Simulation summary

crystal & system & functional & Wiberg bond order between Cu and the ligand's phosphoryl O & Wiberg index of the copper–water bond \\
\hline
[Cu(H$_{2}$PO$_{4}$)$_{2}$(H$_{2}$O)]⁻(aq) & trigonal planar, singlet, ligand bound by 2 phosphoryl O, protonated at phosphoryl O ×4; ligand, in any protonation state: phosphate & ωB97M-V/SMD//B3LYP-D4 with no outer waters & 0.17 & 0.10 \\